Compound	Symmetry	Theory	Optical absorption per unit volume of a small spherical particle in water between 400 and 700 nm [μm²/μm³]	Optical absorption per unit volume of a small spherical particle in water between 700 and 1350 nm [μm²/μm³]
V4Cr3Ni	Pmmm, no. 47	DFT-r2SCAN	7.7	4.7
Ti2Pd8As	Immm, no. 71	DFT-r2SCAN	10	3.2
YRhPt2Ge2	P-3m1	DFT-r2SCAN	20	4.8
Rh3Bi2As	Cmc21, no. 36	DFT-r2SCAN	12	4.0
Ca3Rh	Cmcm	r²SCAN+rVV10	32	7.2
HfNiAl2	P4/mmm, no. 123	DFT-r2SCAN	16	5.5
LaCuGe2	Cmcm, no. 63	DFT-r2SCAN	15	5.0
SrPd2AsH	Cmcm, no. 63	DFT-r2SCAN	18	12